hexagonal TiMoGe2 in P-6m2, (0001) plane strained biaxially by +2.4%; optB88-vdW; volume 16.8 Å3/atom
hexagonal NbSbBr in P-6m2, (0001) plane strained biaxially by +0.5%; rev-vdW-DF2; volume 23.7 Å3/atom